InGaZnO₄ in a low-density amorphous state at 5.24 g/cm³, O atom (bonded to 2 Ga and 2 Zn; 3.37 Å from the defect) at interstitial H (charge -1; as a hydroxyl; nearest metals Zn at 2.4 Å, Zn at 2.4 Å, Ga at 2.7 Å, In at 3.0 Å and Zn at 3.4 Å) / r2SCAN meta-GGA (remark: not checked against measurements; a learned potential made the glass; metals trap two of the electrons, and in HSE06 such forms are almost never as stable as charge +1; includes a lasting rearrangement of the glass; without the cell's charged background, about 0.2 eV higher per unit of positive charge; with the core hole its sign may differ) / initial-state O 1s binding-energy shift (relative to its element's mean in the defect-free film) 0.19 eV / initial-state O 1s binding-energy shift (relative to the same atom without the defect) -0.16 eV